Simulation summary

At the DFT (PBEsol) level, a 5-atom Mg cluster on CH3-terminated Si(111), with one CH3 per top-layer Si atom (lowest-energy isomer identified, without surface reaction) (remark: the same calculation in r2SCAN+rVV10 missed its lab check; a larger cell may hold a lower, longer shape) shows an average adatom–adatom binding energy per atom of the cluster, isolated-adatom reference (positive = attractive) of 0.45 eV, an energy cost of splitting off one atom as an isolated adatom of 0.51 eV, an E_f/atom, referenced to the bulk metal of 1.22 eV, a per-atom atomization energy of the supported cluster, to free atoms and the bare surface of 0.50 eV and an energy to split into supported clusters of 3 and 2 atoms of 1.32 eV. According to ωB97X-D3(BJ), the gas-phase protolysis YCp3 + N2H4 → Y(NH2NH)Cp2 + CpH has a S(products) − S(reactants) at 298 K and 1 bar of 43.7 J/(mol K) and a ΣZPE(products) − ΣZPE(reactants) of -8.2 kJ mol⁻¹. At the HSE06 hybrid DFT level, a fluorine–zinc defect pair (F_O–Zn_Ga) in monoclinic Ga2O3 (charge +1, spin 1/2, on the Ga site with 4 O at a mean 1.84 Å and the O site with 3 Ga at a mean 1.91 Å, about C1 symmetry, nucleus: Ga with 6 O at 1.92 to 2.07 Å, 2.03 Å from the atom with the most spin) (remark: the isotropic part lacks core polarization) shows a smallest-magnitude principal value of the ⁶⁹Ga hyperfine tensor of -45.8 MHz, a ⁶⁹Ga principal hyperfine coupling constant (second largest in magnitude) of -46.0 MHz and a ⁶⁹Ga A-tensor eigenvalue of largest magnitude of -46.3 MHz. At the harmonic transition-state theory on rev-vdW-DF2 level, the SiH2I2* → SiH2I* + I* step on Si-terminated TaSi2(10-12) at a N(CH3)2 precoverage of 3.9 nm⁻² (A = 1.53 nm²) (remark: this method missed its lab check on clean surfaces' barriers; the layer rearranges into a higher form than its reference, and a lower one may exist; any barrier to entering the layer is left out; only an estimate, as no saddle converged) shows a log₁₀ of the reaction probability per gas-surface collision at 300 °C, without blocking by the layer of -8.5. At the HISS level, an oxygen atom occupying a nitrogen lattice site in wurtzite AlN (spin magnetic moments of 1 and 0 μB in charge states 0 and -1, respectively) (remark: one charge is never the lowest (negative U); such values missed their lab check) shows an optical ionization energy (vertical) for electron detrapping from charge -1 of 2.63 eV and a photon energy of vertical emission on hole capture at charge -1, if radiative of 3.99 eV. At the DFT (PBEsol) level, the band of the antisymmetric Ti-N stretch of N bonded to Mo and three Ti (mixed with the antisymmetric Ti-N stretch of NH bonded to three Ti; Mo-Cl stretch of Cl bonded to Mo; one mode per cell) at the reacting site after the step N-H* + MoO2Cl2 → N-MoO2Cl* + HCl on TiN(111) with a full layer of NH in place of the next N layer (simulation cell of 0.9 nm²) (remark: not checked against measurements; an idealized termination; the product may have lower forms; less sure, as it couples to atoms that were held) shows an out-of-plane IR intensity per cell of 7.5 km/mol. At the ωB97M-V/SMD//B3LYP-D4 level, the aqueous-phase reaction of H2O2 with the titanium silicate model cluster Ti(OSiH3)2(OH)–OSiH3 that breaks the Ti–O bond but preserves the O–O bond (microsolvated by 3 extra waters, 1 mol/L etchant, metal binds the entering ligand first) (remark: this method missed its lab check; includes the metal's uptake of water; the metal may hold too few waters; forms with a further bridge, which can be much lower, were left out) shows an INT3 ΔE_el vs. isolated reactants (bond intact, new non-water group bound to the metal) of -52.4 kJ mol⁻¹, an electronic energy change from the separated reactants to the fourth transition state (transfer of hydrogen) of -56.5 kJ mol⁻¹, an electronic energy of the fourth intermediate relative to the separated reactants (with the bond whole and a new group other than water on the metal) of -78.3 kJ/mol, an electronic energy of the fifth intermediate relative to the separated reactants (with the bond whole and a new group other than water on the metal) of -77.5 kJ/mol, an electronic energy of the 5th TS (Ti-O bond breaks) minus the sum of the electronic energies of the isolated reactants of -71.1 kJ mol⁻¹ and an E_elec(PC) rel. to isolated reactants of -81.4 kJ mol⁻¹. At the r2SCAN meta-GGA level, an O vacancy near the interface of orthorhombic Hf0.5Zr0.5O2(100) on amorphous Al2O3 (in orthorhombic Hf0.5Zr0.5O2, 2.1 Å from interface 1, at a mixed 2Hf/1Zr coordinated site) (remark: one site in one model; the same calculation in HSE06 missed its lab check) shows a U_eff (q = +1) of 0.38 eV, a U_eff (q = 0) of 0.95 eV and a U_eff (q = -1) of -0.30 eV. At the r²SCAN on HSE06 geometries level, N on O's site next to Sc on Hf's site in monoclinic HfO2 (space group P21/c) (charge -1, spin 1/2, on the O site with 4 Hf at a mean 2.20 Å, about C1 symmetry, nucleus: O with 4 Hf at 2.12 to 2.29 Å, 2.61 Å from the atom with the most spin) (remark: this charge is never the stable one) shows a ∫(ρ↑ − ρ↓) dV over the atom's Voronoi cell of 0.027 electrons. At the r2SCAN meta-GGA level, Cu on Ga's site next to Si on Ga's site in zinc-blende GaAs (space group F-43m) (charge -1, atom: Cu with 4 As at 2.35 to 2.37 Å, part of the defect) shows a ground-state Bader charge of Cu of 0.19 e. At the HSE06-D3//r²SCAN+rVV10 level, GaMe3 adsorbed on β-Si3N4(10-10) with 4.5 NH2 and 4.5 NH per nm² (coverage 0.76 per nm², intact) (remark: not checked against measurements) shows an adsorption energy (negative if bound) of -1.28 eV. At the LAK on r²SCAN geometries level, an H atom (of a hydroxyl; nearest O at 0.972 and 2.11 Å; its O has Zn at 1.90 Å (which has 4 O), Zn at 2.18 Å (5 O), Zn at 2.30 Å (5 O)) at interstitial H (charge -1; as a hydroxyl; nearest metals Zn at 2.4 Å, Zn at 2.7 Å, Zn at 2.7 Å, In at 2.8 Å and In at 2.9 Å) in amorphous In-Zn oxide (In:Zn = 2:1) (remark: such values missed their lab check, which had only other elements; a learned potential made the glass; it may ionize in a larger cell; metals trap two of the electrons, and in HSE06 such forms are almost never as stable as charge +1; includes a lasting rearrangement of the glass) shows an electric quadrupole coupling constant C_Q of the ²H nucleus of 0.276 MHz and a quadrupolar asymmetry of 0.03. At the r²SCAN ΔSCF on r²SCAN+rVV10 geometries level, a surface Co atom (bonded to 7 Si, and to I of the adsorbate; 0.5 Å below the adsorbate-free surface's top heavy atom; one of 2 alike) beside intact adsorbed HfI4 on CoSi2(111) (bare, Si-Co-Si termination) (adsorption density 0.91 nm⁻²) (remark: its lab check passed, but had no case like this; at best metastable, as a reacted form is lower) shows a XPS chemical shift of Co 2p3/2 from the substrate component of -0.24 eV, a ΔBE_initial(Co 2p3/2) vs. substrate peak of -0.09 eV and a Co 2p3/2 core-level shift from the substrate line (final-state part only) of -0.15 eV. According to r2SCAN meta-GGA, C bound to the Si vacancy in ZrSi2 (zirconium silicide) (space group Cmcm, orthorhombic) (energetically preferred Si site, 2 Si in the coordination shell of C) has a Bader charge on C of -2.05 e and a QTAIM atomic basin volume of C of 16.1 Å3. According to r2SCAN meta-GGA, a palladium interstitial in Al7 B1 N8 (space group Cm, monoclinic) (ordered alloy) (remark: the spin is unsure; a lower state may be missing) has an unpaired electron count at charge +4 of 0.0, an unpaired electron count at charge +2 of 0.0, an unpaired electron count at charge +1 of 1, an unpaired electron count at charge 0 of 0.0 and an on-site magnetic moment of Pd in the +1 charge state, integrated over the PAW sphere of 0.47 μ_B. According to LAK on r²SCAN geometries, ZnO (P63mc) with Ti on 6.25% of the Zn sites (2.6×10²¹ cm⁻³) (periodic array of neutral dopants, at the undoped r2SCAN lattice, site symmetry m, no spin-orbit coupling) (remark: not checked against measurements; another form is close in energy, and other methods may prefer it) has a doping-induced valence band edge shift (aligned at the host cores) of -0.022 eV, a Bloch character retained by the valence band edge of 74 %, a Ti share of the VB edge of 0.2 %, an exchange splitting of the valence band maximum (minority minus majority spin) of 0.002 eV, a conduction-band shift ΔE_c relative to the undoped crystal, aligned at the host cores of 0.024 eV and a conduction-band-edge spectral weight after doping of 96 %.